Computed values

[HSE06] ordinary Si-Si bond with an additional nitrogen atom close to the interface between SiO2 and Si0.5Ge0.5(001) coherently strained to Si, d_int = 1.6 Å (in Si0.5Ge0.5, from interface #1) (remark: one site in one model; its rebonding leaves an atom further out short of a bond): total spin magnetic moment (q = 0) = 1 μB, minimum bond length at the N atom (N–Si bond), charge state 0 = 1.726 Å, IAO charge of the N atom, charge state 0 = -1.09 e, largest local magnetic moment by Hirshfeld analysis, on Ge, charge state 0 = 0.35 μB
[HSE06 on r²SCAN geometries] amorphous multicomponent oxide with In, Ga and Zn cations in a mole ratio of 3:1:1, In atom (bonded to 6 O; 2.32 Å from the defect) at interstitial H (charge +1; as a hydroxyl; nearest metals In at 2.3 Å, In at 2.6 Å, In at 2.7 Å, In at 2.9 Å and In at 3.3 Å) (remark: such values missed their lab check, which had only other elements; a learned potential made the glass; includes a lasting rearrangement of the glass): ¹¹⁵In nuclear quadrupole coupling constant (C_Q) = -102 MHz
[ωB97X-D3(BJ)] Mo(CH2CHCH2)4 + Zn(C2H5)2 → Mo(CH2CHCH2)3(C2H5) + Zn(CH2CHCH2)(C2H5) (gas-phase ligand exchange): entropy of reaction at 298 K and 1 bar = 29.9 J/(mol K), ZPE contribution to the enthalpy of reaction = -6.1 kJ mol⁻¹
[ωB97M-V//ωB97X-D3(BJ)] gas-phase dissociative electron attachment e⁻ + Te(NH2)(NHtBu) → Te(NHtBu)⁻ + NH2 (remark: not checked against measurements): thermodynamic threshold (T = 0 K) = 0.67 eV